Calculated properties

Crystal & Space group & System & Theory & Theoretical bandgap [eV] & measured \\
\hline
ScCo3B2 & P6/mmm & - & r2SCAN+rVV10 & 0.0 & - \\
TaTe$_{2}$H & R3m, No. 160 & - & DSH & 1.8 & - \\
BiSe & Fm-3m & - & GGA-PBEsol & 0.0 & - \\
W$_{2}$Mo$_{4}$Co$_{3}$Ru & Amm2, No. 38 & - & r²SCAN & 0.0 & - \\
hexagonal Pd$_{2}$Ge & - & -3% biaxial strain in the (0001) plane & LAK & 0.0 & - \\
Al2S3 & R-3 & - & LDA & 2.1 & Al2S3 (wurtzite): band gap 4.1 eV (298 K) \\
LaYO4 & P1 & - & PBEsol0 & 5.1 & - \\
Y$_{2}$LaGaN & P4/mmm, No. 123 & - & HSE & 0.0 & - \\
Na$_{2}$YAsO$_{4}$ & P2/m, No. 10 & - & r2SCANh & 2.3 & - \\
BeCd$_{2}$Te$_{3}$ & P3m1, No. 156 & +2.4% biaxial strain in the (0001) plane & r²SCAN & 1.6 & - \\
Rh$_{2}$PtInB & P4/mmm, No. 123 & - & HSE & 0.0 & - \\
ordered In$_{0.25}$Ga$_{0.75}$As & Pm, No. 6 & on the lattice of InGa3P4 & GW (G₀W₀@r2SCAN) & 1.5 & In0.25Ga0.75As (alloy, F-43m): band gap 1.18 eV (film, strained on GaAs, optical measurement) \\
RbO$_{3}$Cl & R3m, No. 160 & on the lattice of CsO3Cl & GLLB-SC & 8.4 & - \\
Ti$_{3}$Pt$_{2}$Al & P4/mmm, No. 123 & - & HSE & 0.0 & - \\
YZrTi2P2 & I4mm & on the lattice of ScZrTi2P2 & HSE12s & 0.0 & - \\
Li$_{6}$YLuAs$_{4}$ & C2/m, No. 12 & - & DD-RSH-CAM+SOC & 0.5 & - \\
CsSr$_{2}$SbO & P4/mmm, No. 123 & - & vdW-DF-C09 & 0.0 & - \\
PN & P1, No. 1 & - & r2SCANh & 2.6 & - \\
Mg$_{2}$ScCu & I4/mmm, No. 139 & - & r²SCAN & 0.0 & - \\
K$_{2}$OsO$_{2}$Br$_{4}$ & I4/mmm, No. 139 & - & GGA-PBEsol & 1.6 & - \\
AuBi$_{3}$O$_{6}$ & P2/m, No. 10 & - & HSE & 2.4 & - \\
SnGeSSe3 & Pm & - & HSE06+D3(BJ) & 0.7 & - \\
CsRb$_{3}$TeHI & Imm2, No. 44 & +1.5% shear strain between [100] and [010] & DD-PBE0 & 3.9 & - \\
BaCa$_{3}$ZnAg & Imm2, No. 44 & - & HSE & 0.0 & - \\